DFT results

Within DFT (r2SCAN), YMg2Sn2 in Cmcm is found to have an ε″ (interband, 3 eV) of 16 and an ε″ (interband, 5 eV) of 4.7.
Within r2SCAN+U shifted to the HSE06 gap, Mg14ZnNiO16 in P4/mmm is found to have a photon energy hν at the 1 per micron onset of direct absorption of 5.83 eV, a calculated absorption onset energy minus bandgap of 0.18 eV, a photon energy hν at the 10 per micron onset of direct absorption of 5.91 eV, a linear absorption coefficient (direct transitions, 589 nm) of 0.00 per μm and a η_max of an ideal 0.5 μm thick solar cell (direct transitions only) of 0.0 %.
ZrTi2Se4 in C2/m was studied in DFT (r2SCAN), where its on-site magnetic moment m_Zr equals -0.11 μB and its on-site magnetic moment m_Ti equals 0.78 μB.
Within r2SCAN+rVV10 shifted to the HSE06 gap, C28H26N4O6 in P-1, No. 2 is found to have a n(589 nm) at 48° from the a axis of 1.56, a refractive index at 589 nm in a direction 19° from the b axis of 1.70 and a 589 nm refractive index for polarization 41° off the c-axis of 2.35.
Within DFT (r2SCAN), Y3CoAl in C2/m, No. 12 is found to have a cell volume per atom of 24.8 Å3/atom.
La8CuSn2 in C2/m was studied in DFT (r2SCAN), where its La-5d N(EF) per eV per La atom equals 1.00, its La-4f N(EF) per eV per La atom equals 0.11, its Cu-3d N(EF) per eV per Cu atom equals 0.12, its Sn-5s N(EF) per eV per Sn atom equals 0.019 and its Sn-5p N(EF) per eV per Sn atom equals 0.20.
Sc2ZrRu3 in P-3m1, No. 164 was studied in DFT (r2SCAN), where its formation energy from the elements equals -0.66 eV atom⁻¹.
Within DFT (r2SCAN), Sr2Pd6SnP in R-3m, No. 166 is found to have an average interband contribution to Im(ε) in the 800–2500 nm range of 26.
Within DFT (r2SCAN), Ca3Ag2Al7 in R-3m, No. 166 is found to have a ρλ figure of merit along the worst transport axis of 26.5 ×10⁻¹⁶ Ω m².
Within DFT (r2SCAN), Sc3Ru2PdGa3 in P-62m, No. 189 is found to have a ρλ figure of merit along the worst transport axis of 22.1 ×10⁻¹⁶ Ω m².
Y3Pt5 in Cmcm was studied in DFT (r2SCAN), where its Drude plasma frequency equals 3.40 eV, its Fermi velocity vF (rms) equals 5.07 ×10⁵ m/s, its resistivity–mean free path product (ρλ) equals 22.9 ×10⁻¹⁶ Ω m², its ωp,min equals 3.30 eV, its ωp,max equals 3.50 eV and its resistivity scaling figure of merit ρλ for the best axis equals 22.0 ×10⁻¹⁶ Ω m².
Within DFT (r2SCAN), Ti2Rh3Ir3 in Pmmm is found to have an average QTAIM charge of Ti of 1.60 e, an average QTAIM charge of Rh of -0.38 e and an average QTAIM charge of Ir of -0.68 e.
Rb2KNbOF5 in I4mm, No. 107 was studied in DFT (r2SCAN), where its effective mass of holes in the a–b plane equals 17 m_0.
Within DFT (r2SCAN), Ba2CaIn2O6 in I4/mmm, No. 139 is found to have a formation energy from the elements of -2.45 eV atom⁻¹.
ScTi5N4 in C2/m, No. 12 was studied in DFT (r2SCAN), where its optical reflectivity R at 450 nm equals 44 %, its optical reflectivity R at 550 nm equals 49 %, its optical reflectivity R at 633 nm equals 54 % and its optical reflectivity R at 650 nm equals 54 %.
Zr4MnIr3 in I4/mmm, No. 139 was studied in DFT (r2SCAN), where its density of states at the Fermi energy equals 0.85 per eV per atom.